DFT results

DFT (r2SCAN) predicts that the (001) surface plane of Br6K2Os (C2/m) (thickness t = 11.9 Å) has a net magnetic moment of 0.2 μB/atom.

hybrid DFT (HSE06) gives the (100) surface of FeCoNi3 (I4mm) (6.1 Å film) (remark: doubtful: the cells may be in different spin or electronic states, so their differences needn't come from the stated change) a net magnetic moment of 1.6 μB/atom.

N12 predicts that Cu2FeS4Sn (P-42m) has a net magnetic moment of 0.5 μB/atom.

DFT (r2SCAN) gives the (100) surface of Cs2IrFCl5 (I4mm) (14.2 Å film) a net magnetic moment of 0.1 μB/atom.

DFT-PBEsol predicts that the (10-11) surface plane of AlFe3Ge (R-3m) (thickness t = 16.8 Å) has a net magnetic moment of 1.0 μB/atom.

hybrid DFT (HSE06) gives the (101) surface plane of FeZn (P4/mmm) (thickness t = 10.5 Å) (remark: doubtful: the cells may be in different spin or electronic states, so their differences needn't come from the stated change) a net magnetic moment of 1.4 μB/atom.

DFT (r2SCAN) predicts that the (0001) surface of NbCo2Ni (R-3m) (12.3 Å film) has a net magnetic moment of 0.3 μB/atom.

HSE06+D3(BJ) predicts that a sheet of Pt3S3Se5V (Cm) (2 ML) has a net magnetic moment of 0.1 μB/atom.